Computed values

compound & symmetry & system & theory & remark & result \\
\hline
RhCl(CO)$_{2}$ + H$_{2}$O$_{2}$ → Rh(OOH)(CO)$_{2}$ + HCl (gas-phase protonolysis) & - & - & transition-state theory with Eckart tunneling on CCSD(T)//ωB97X-D3(BJ) & the same calculation in ωB97M-V missed its lab check on rates; its basis overbinds saddles with such heavy atoms, so the barrier is probably too low & log10 of the rate constant in cm³ molecule⁻¹ s⁻¹ (100 °C, high-pressure limit) -16.5; log10 of the rate constant in cm³ molecule⁻¹ s⁻¹ (200 °C, high-pressure limit) -16.1; log10 of the rate constant in cm³ molecule⁻¹ s⁻¹ (300 °C, high-pressure limit) -15.8; log10 of the rate constant in cm³ molecule⁻¹ s⁻¹ (400 °C, high-pressure limit) -15.5 \\
gaseous MnF4 & - & name: manganese tetrafluoride & ωB97M-V//ωB97X-D3(BJ) & - & Mn 3d share of the extra electron's orbital in the relaxed anion 53 %; F 2p share of the extra electron's orbital in the relaxed anion 45 %; root-mean-square radius of the extra electron's orbital in the relaxed anion 1.4 Å \\
gaseous Mn(OAc) & - & name: (acetato)manganese & ωB97X-D3(BJ) & - & Hirshfeld charge on the Mn atom 0.33 e; Hirshfeld charge on the acetato ligand -0.33 e; Hirshfeld spin population on the Mn atom 5.79; Hirshfeld spin population on the acetato ligand 0.21 \\
low-density non-crystalline InGaZnO$_{4}$ (mass density 5.24 g/cm³) & - & O atom (bonded to 1 Ga and 2 Zn; 3.65 Å from the defect) at interstitial H (charge -1; as a hydroxyl; nearest metals Ga at 2.4 Å, Zn at 2.5 Å, Zn at 2.5 Å, In at 2.6 Å and In at 3.1 Å) & DFT (r2SCAN) & not checked against measurements; a learned potential made the glass; metals trap two of the electrons, and in HSE06 such forms are almost never as stable as charge +1; includes a lasting rearrangement of the glass; without the cell's charged background, about 0.2 eV higher per unit of positive charge; with the core hole its sign may differ & initial-state O 1s binding-energy shift (relative to its element's mean in the defect-free film) -0.44 eV; initial-state O 1s binding-energy shift (relative to the same atom without the defect) -0.42 eV \\
Cl on O's site in amorphous In-Ga-Zn oxide (In:Ga:Zn = 1:3:6) & - & at an O site originally bonded to Ga at 1.82 Å, Ga at 1.83 Å, Zn at 1.98 Å & HSE06 (relaxed in HSE06) & a learned potential made the glass; not checked against measurements; one site in one model; the ion has left its site, so it's more like an interstitial near a neutral vacancy & transition level below conduction band (+1/-1) 0.11 eV \\
loss of one H atom from adsorbed CH$_{3}$N to the Cu(111) surface, leaving CH$_{2}$N* and H* & - & - & optB88-vdW//rev-vdW-DF2 & not checked against measurements & reaction energy (each species adsorbed separately) 0.36 eV \\
tetragonal germanium dioxide & - & Cu diffusing interstitially, path: the lowest for long-range travel along one line, charge +2 & DFT (r2SCAN) & the supercell may bias an open shell's anisotropy; not checked against measurements & migration barrier at a hydrostatic volume change of -1.5% 0.418 eV; migration barrier at a hydrostatic volume change of +1.5% 0.396 eV; migration barrier at -2% biaxial strain in the (001) plane 0.445 eV; migration barrier at +2% biaxial strain in the (001) plane 0.344 eV; migration barrier at -1% strain under uniaxial stress along [100] in the most favourable orientation 0.470 eV; migration barrier at +1% strain under uniaxial stress along [100] in the most favourable orientation 0.455 eV \\
CeMg2Si2-type As$_{2}$BaPd$_{2}$ & - & cell and coordinates from the r²SCAN meta-GGA & r2SCAN + spin-orbit coupling & - & mean Fermi velocity 8.04 ×10⁵ m/s \\
aqueous Si(OH)2-CH2 in the ring Si(OH)2CH2(SiH2CH2)2 & - & starting species, no attack yet on the dash-marked bond & ωB97M-V/SMD//B3LYP-D4 & - & Si-C Wiberg bond order (bond to the leaving group) 0.81; intrinsic atomic orbital charge on the central Si 1.73 e; intrinsic atomic orbital charge on the leaving C -1.12 e; HOMO energy -10.060 eV; LUMO energy (may be a diffuse state) 0.828 eV \\
the gas-phase dissociation SiMe2(NiPr2) → SiMe(NiPr2) + CH3 & - & - & B2GP-PLYP-D3(BJ)//ωB97X-D3(BJ) & not checked against measurements & bond dissociation energy at 0 K 2.02 eV \\
unimolecular decomposition FeI$_{2}$(CO)$_{2}$⁻ → I + FeI(CO)$_{2}$⁻ in vacuum & - & - & ωB97M-V//ωB97X-D3(BJ) & not checked against measurements; spin-contaminated & dissociation energy at 0 K 2.94 eV \\
gaseous FeI2(CO)3 & - & name: tricarbonyldiiodoiron & ωB97M-V without VV10//ωB97X-D3(BJ) & a ground state's spin is unsure & dipole moment 2.43 D \\
gas-phase ion-pair formation e⁻ + nBu → nPr⁺ (rearranged) + CH2⁻ + e⁻ & - & parent molecule: butyl radical & PBE0-D3(BJ)//ωB97X-D3(BJ) & not checked against measurements & thermochemical threshold energy at 0 K 10.81 eV \\
gaseous GeF3(NH2)⁻ & - & doublet, anion of: aminotrifluorogermane & ωB97X-D3(BJ) & - & shortest Ge-F distance (center to ligand) 1.792 Å; longest Ge-F distance (center to ligand) 1.865 Å; Ge-N distance 1.861 Å; smallest F-Ge-F angle 94 degrees; largest F-Ge-F angle 169 degrees; smallest F-Ge-N angle 93 degrees \\
ordered PbZr$_{0.5}$Ti$_{0.5}$O$_{3}$ & R3m, #160 & Cu-on-Ti substitution (Cu$_{\mathrm{Ti}}$) & DD-RSH-CAM & less sure for a partly filled d or f shell; this method missed its lab check & transition level above valence band (+1/-2) 0.61 eV; transition level below conduction band (+1/-2) 3.78 eV; transition level above valence band (-2/-3) 3.91 eV; transition level below conduction band (-2/-3) 0.48 eV \\
hydroxylated α-Al2O3(1-102), with 4.1 terminal OH and 4.1 bridging OH per nm² & - & recoil ejection of OH from the surface, whole OH group kicked along the outward surface normal, 1 O–Al bond to the surface, group's O atom 0.75 Å below the topmost atom, 1.22 nm² cell, 0 K & DFT (r2SCAN) & - & length of its O-Al bond to the surface (before the kick) 1.79 Å; O-H bond length within the group (before the kick) 0.96 Å; total Bader charge of the group (before the kick) -0.81 e; Bader charge of the kicked O (before the kick) -1.43 e; mean Bader charge of the Al bonded to it (before the kick) 2.52 e \\